First-principles data

Compound  Symmetry  Case  Method  Remark  m<sub>e</sub>* [m_0]  measured
LiNbO<sub>2</sub>  P6<sub>3</sub>/mmc  -2.4% uniaxial strain along [11-20]  HSE  -  1.30  -
monoclinic benzene (C6H6)  P21/c  at 1.5 GPa  HSE06+D3  -  1.18  -
21H-SiC  -  +2% biaxial strain in the (0001) plane, other dimensions held  GGA-PBEsol  -  0.46  unstrained SiC (α, P63mc): electron mass = 0.6 m_e (averaged effective mass)
NiLi2Mn2O6  R3  -  HSE  doubtful  4.89  -
BaCuBiS3  P21/m  -0.75% uniaxial strain along [010]  r²SCAN  doubtful  0.54  -
C<sub>6</sub>H<sub>4</sub>BrNO  P2<sub>1</sub>  at 8 GPa  r2SCAN+D4  -  3.16  -
PbHg2S3  P3m1  -  GLLB-SC  -  0.19  -
ordered ZnSn<sub>0.5</sub>Ge<sub>0.5</sub>N<sub>2</sub>  Pmn2<sub>1</sub>  -  GGA-PBEsol  -  0.10  -
Ga2S2ClI  Pmm2  -  rev-vdW-DF2  -  0.96  -
Zr3Pt2NiSi3  P3m1  on the lattice of Ti3Pt2NiSi3  GGA-PBEsol  -  1.11  -
CsRbZnFeH6  P3m1  -  r²SCAN  doubtful  1.68  -
LiCd<sub>2</sub>InSe<sub>4</sub>  I-42m  +3% biaxial strain in the (001) plane  GGA-PBEsol  -  0.12  -